First-principles data

Calculations on a Ca–F defect pair (Ca_Ga–F_N) in wurtzite GaN (defect charge of -1) with r2SCAN (remark: such values missed their lab check) yield an initial-state N 1s binding-energy shift from the perfect crystal (one atom 2.6 Å from the defect's centre) of -1.40 eV, an initial-state N 1s binding-energy shift from the perfect crystal (one atom 2.9 Å from the defect's centre) of -0.29 eV, an initial-state N 1s binding-energy shift from the perfect crystal (one atom 3.0 Å from the defect's centre, the lower in value of 2 sorts there) of -1.33 eV, an initial-state N 1s binding-energy shift from the perfect crystal (one atom 3.0 Å from the defect's centre, the higher in value of 2 sorts there) of -0.46 eV, an initial-state N 1s binding-energy shift from the perfect crystal (one atom 3.1 Å from the defect's centre) of -1.31 eV and an initial-state N 1s binding-energy shift from the perfect crystal (one atom 3.4 Å from the defect's centre) of -0.29 eV. With r2SCAN, we obtain for C on B's site next to Si on B's site in h-BN (P63/mmc) (at the measured lattice, charge 0) (remark: such values missed their lab check) an initial-state N 1s binding-energy shift from the perfect crystal (one atom 0.8 Å from the defect's centre) of 0.93 eV, an initial-state N 1s binding-energy shift from the perfect crystal (one atom 1.9 Å from the defect's centre) of 1.60 eV, an initial-state N 1s binding-energy shift from the perfect crystal (one atom 2.0 Å from the defect's centre) of -0.81 eV, an initial-state N 1s binding-energy shift from the perfect crystal (one atom 2.6 Å from the defect's centre) of 1.65 eV, an initial-state N 1s binding-energy shift from the perfect crystal (one atom 2.7 Å from the defect's centre) of -0.91 eV and an initial-state N 1s binding-energy shift from the perfect crystal (one atom 4.0 Å from the defect's centre) of 0.37 eV. Calculations on B on Si's site next to Ti on Si's site in β-Si3N4 (P63/m) (charge -1) with r2SCAN (remark: such values missed their lab check) yield an initial-state N 1s binding-energy shift from the perfect crystal (one atom 0.9 Å from the defect's centre) of -1.00 eV, an initial-state N 1s binding-energy shift from the perfect crystal (one atom 1.8 Å from the defect's centre) of -0.57 eV, an initial-state N 1s binding-energy shift from the perfect crystal (mean over 2 atoms 2.6 Å from the defect's centre, the lower in value of 2 sorts there) of -0.95 eV, an initial-state N 1s binding-energy shift from the perfect crystal (mean over 2 atoms 2.6 Å from the defect's centre, the higher in value of 2 sorts there) of -0.84 eV, an initial-state Si 2p binding-energy shift from the perfect crystal (one atom 2.6 Å from the defect's centre) of -0.67 eV and an initial-state N 1s binding-energy shift from the perfect crystal (one atom 3.1 Å from the defect's centre) of -0.64 eV.